compound	symmetry	case	theory	result
TmOsH5	Cmcm	-	a thermal average over PBEsol's bands (fitted to HSE06's)	HSE06 conductivity effective mass of electrons 0.662 mₑ
DyNbB4	P6/mmm	(10-12) surface	DFT-PBEsol	electron work function 3.77 eV
Zr3C2Cl2	R-3m	-	DFT-r2SCAN	formation energy -1.54 eV/atom
Ti4ZnSi2B4	Cmmm	-	anisotropic Eliashberg theory in r2SCAN	anisotropic Eliashberg Tc (r2SCAN) 0.2 K